First-principles data

GGA-PBE run on CsKAgGaF6 (No. 216), point defect Ba_{Cs}, 1/4 substitution finished: a-axis lattice constant = 8.865 angstrom, ⟨d⟩ from the doped site to its 12 NNs = 2.923 angstrom, volumetric strain based on volume per atom = 0.375 %
PET-OMAD-S+D3(BJ) (machine-learned potential) run on InGaSSe (No. 160) finished: bulk elastic modulus = 34 GPa
GGA-PBEsol run on CaCo2As2 (No. 139), point defect Ge_{As}, x_Ge = 25% finished: density of states within about 0.4 eV of the Fermi energy = 0.687 states/eV per atom, total spin magnetic moment of the cell = 2.062 μ_B, maximum local spin moment = 0.525 μ_B
GGA-PBEsol run on HfZr2TiO8 (No. 35), point defect H_{i}⁰, calculated in a cell of 24 atoms finished: maximum displacement of a host atom from its unrelaxed position = 0.322 angstrom
GGA-PBEsol run on MgSO4 (Pnma), N substituting for O (site 2 of 3), 6.25% N finished: total spin magnetic moment of the cell = 1 μ_B, maximum local spin moment = 0.502 μ_B
r²SCAN run on lonsdaleite (C), point defect As_{C}, 1/72 substitution finished: a-axis lattice constant = 2.525 angstrom, length of lattice vector c = 4.206 angstrom, ⟨d⟩ from the doped site to its 4 NNs = 1.773 angstrom, volumetric strain based on volume per atom = 2.602 %
SevenNet-0 (machine-learned potential) run on TiNbW2Al12 (No. 69), point defect Hg_{Al} (next to 8 Al, 1 Nb, 1 Ti and 2 W), 1/24 substitution finished: substitutional energy = 0.99 eV
PET-OMat-S (machine-learned potential) run on Li2Mg (No. 63), point defect Li_{Mg}⁰, in the lithium-rich limit, using a cell of 36 atoms finished: E_form = -0.04 eV